Calculated properties

Co3Y3Si7 (space group Amm2) by DFT-r2SCAN -> volume-normalized absorption cross section of a small nanosphere in water (400–700 nm) 15 μm²/μm³, volume-normalized absorption cross section of a small nanosphere in water (700–1350 nm) 5.2 μm²/μm³
Hf2Co2Al (space group Cmmm) by DFT-r2SCAN -> zz component of the Hf electric-field-gradient tensor in its principal axis system 9.94 ×10²¹ V/m², EFG asymmetry parameter η at the Hf site 0.65, modulus of the hafnium nuclear quadrupole coupling e²Qq/h 810 MHz, highest zero-field quadrupole resonance frequency of the Hf nuclei 166 MHz, zz component of the Co electric-field-gradient tensor in its principal axis system 6.98 ×10²¹ V/m², EFG asymmetry parameter η at the Co site 0.43
Ga2Ag2Mg5 (space group C2/m) by DFT-r2SCAN -> stiffness coefficient c44 21.8 GPa, stiffness coefficient c55 25.7 GPa, stiffness coefficient c66 41.9 GPa, stiffness coefficient c15 1.3 GPa, stiffness coefficient c25 3.3 GPa, stiffness coefficient c35 -19.6 GPa
USr3S7 (space group Imm2) by r²SCAN+rVV10 -> magnetic moment 0.18 μB/atom
BaRh3Zn2 (space group P6/mmm) by DFT-r2SCAN -> perceptual lightness L* 81, CIELAB a* 2, CIE b* 8, colour coordinate C* (CIELAB) 8
K3ErY2Se6 (space group C2/m) by r²SCAN+rVV10 -> hole effective mass along a 0.51 m_0, m*h,b 0.51 m_0, out-of-plane hole effective mass (⊥ ab) 3.0 m_0
ZnCuPt2Sc2 (space group Ibam) by DFT-r2SCAN -> perceptual lightness L* 79, CIELAB a* -1, CIE b* 4, colour coordinate C* (CIELAB) 4
anhydrite (CaSO4) (space group Cmcm) by r²SCAN shifted to the HSE06 gap -> n(0) 1.62, clamped-ion dielectric permittivity ε(∞) 2.63, n(589 nm) 1.63, optical birefringence (λ → ∞) 0.040, double refraction for 589 nm light 0.042, Abbe coefficient 81 [experiment: refractive index 1.576 (at 589 nm), electronic permittivity 2.5 (anhydrite, polycrystal, optical frequencies), size of the birefringence 0.044 (anhydrite, at 589 nm)]